[r2SCAN] InGaZnO4 (amorphous), O atom (bonded to 3 Ga and 1 Zn; 3.10 Å from the defect) at an O vacancy holding two H (charge 0; as two H on metals; the missing O was bonded to 2 In, 1 Ga and 1 Zn; nearest metals Ga at 2.1 Å, In at 2.2 Å, Zn at 2.3 Å, In at 2.5 Å and Zn at 3.2 Å) (remark: such values missed their lab check; a learned potential made the glass): C_Q(¹⁷O) = 2.17 MHz, electric field gradient asymmetry parameter = 0.79